| crystal | system | functional | remark | activation energy from the adsorbed state [eV] | ETS − E_separated reactants [eV] | reverse activation energy [eV] |
|---|---|---|---|---|---|---|
| OH-terminated α-cristobalite SiO₂(101) (4.9 single silanols/nm²) | etch step (*NH)3SiF + H2O(g) → (*NH)2SiF(OH) + *NH2 (H2O breaking the Si-N back bond; NH in place of three of the site's O neighbours), in-plane supercell area: 1.63 nm2 | ωB97M-V//r2SCAN+rVV10 with a CCSD(T) cluster correction | r2SCAN+rVV10 missed its lab check on barriers | 1.66 | 1.00 | 1.01 |